crystal  symmetry  system  theory  result
CoFe  R-3m  ε_[0001] = -1.5%, uniaxial  MEAM (force field)  E_strained − E_unstrained 4.791 meV atom⁻¹; uniaxial stress (+ tensile, − compressive) -0.845 GPa
In4Al2P5Sb  Pm  ε_[001] = -1.5%, uniaxial  PBEsol  longest center-to-vertex distance in the Sb coordination polyhedron 2.754 angstrom; average lateral strain 0.354 %